Simulation summary

According to r2SCAN+rVV10, hexagonal Al₄Ca₃Cd₂ (P6̄2m) (remark: doubtful) has an electronic DOS in a window of about ±0.2 eV centered on the Fermi energy of 0.391 states/eV per atom. At the HSE level, trigonal HfSe₃TeZr (P3m1) (under biaxial strain of -1% in the (0001) plane) shows an electronic DOS in a window of about ±0.2 eV centered on the Fermi energy of 0.101 states/eV per atom. According to HSE, tetragonal IrSi₃Ti₂ (P4/mmm) (lattice fixed to that of Ru₂IrSi₃) has an electronic DOS in a window of about ±0.2 eV centered on the Fermi energy of 0.666 states/eV per atom. At the LAK level, orthorhombic Ag₃CuNi₂Sn₂ (Amm2) shows an electronic DOS in a window of about ±0.2 eV centered on the Fermi energy of 0.434 states/eV per atom. According to GGA-PBEsol, ZnSn5 (Cmmm) has an electronic DOS in a window of about ±0.2 eV centered on the Fermi energy of 0.522 states/eV per atom, a GH of 10.66 GPa, a Hill Young's modulus EH of 30.03 GPa, a VRH Poisson's ratio of 0.409, a longitudinal sound speed in the polycrystalline material of 3.057 km/s and a polycrystalline transverse sound velocity of 1.200 km/s. According to r2SCAN+SOC, Pt2AgAu (P2/m) (-1% biaxial strain in the (001) plane) has an electronic DOS in a window of about ±0.2 eV centered on the Fermi energy of 0.448 states/eV per atom, a Fermi velocity averaged over the Fermi surface of 6.465 10⁵ m/s, a strain energy of 3.410 meV per atom and a direction-averaged in-plane stress σip (positive for tension) of -3.586 GPa. According to r2SCAN+D3(BJ), 1T-titanium disulfide (P3̄m1) (uniaxial strain ∥ [112̄0]: -2%) has an electronic DOS in a window of about ±0.2 eV centered on the Fermi energy of 0.087 states/eV per atom, a strain energy of 3.587 meV per atom and a stress along the uniaxial loading direction (positive for tension) of -2.953 GPa. At the GGA-PBEsol level, trigonal C₃Hf₄TaV (P3m1) shows an electronic DOS in a window of about ±0.2 eV centered on the Fermi energy of 0.935 states/eV per atom, a near-EF spin polarization of -0.72 % and a largest atomic spin magnetic moment of 0.101 μ_B. According to r²SCAN, tetragonal V₃W₅ (P4/mmm) has an electronic DOS in a window of about ±0.2 eV centered on the Fermi energy of 0.515 states/eV per atom. At the v2-sregTM level, tetragonal Cu₃V₂Zn (P4/mmm) shows an electronic DOS in a window of about ±0.2 eV centered on the Fermi energy of 0.883 states/eV per atom. At the GGA-PBEsol level, rhombohedral CaCu₂Ni (R3m) shows an electronic DOS in a window of about ±0.2 eV centered on the Fermi energy of 0.449 states/eV per atom, a Fermi velocity averaged over the Fermi surface of 5.585 10⁵ m/s, a GH of 33.45 GPa, a Hill Young's modulus EH of 86.80 GPa, a C11 of 183.8 GPa and a C12 of 66.20 GPa. At the r²SCAN level, rutile chromium dioxide (P4₂/mnm) (remark: not the ground state) shows an electronic DOS in a window of about ±0.2 eV centered on the Fermi energy of 0.374 states/eV per atom and a largest atomic spin magnetic moment of 1.826 μ_B. According to LDA (VWN), Pt3Au2 (P-3m1) (+3% biaxial strain in the (11-20) plane, other dimensions held) has an electronic DOS in a window of about ±0.2 eV centered on the Fermi energy of 1.025 states/eV per atom. At the HSE level, tetragonal Hf₂WZr (P4/mmm) (lattice fixed to that of ZrTi₂W) shows an electronic DOS in a window of about ±0.2 eV centered on the Fermi energy of 1.055 states/eV per atom and a Fermi velocity averaged over the Fermi surface of 5.042 10⁵ m/s. According to GGA-PBEsol, rhombohedral CPd₂V₂ (R3̄m) has an electronic DOS in a window of about ±0.2 eV centered on the Fermi energy of 1.003 states/eV per atom, a GH of 83.13 GPa, a Hill Young's modulus EH of 220.9 GPa, a C11 of 325.2 GPa, a C12 of 153.3 GPa and a C13 of 149.9 GPa. According to LDA, tetragonal ordered SrMg₀.₅Zn₀.₅ (P4/mmm) ([100]–[001] shear strain: +2.25%) has an electronic DOS in a window of about ±0.2 eV centered on the Fermi energy of 0.766 states/eV per atom and a Fermi velocity averaged over the Fermi surface of 4.164 10⁵ m/s.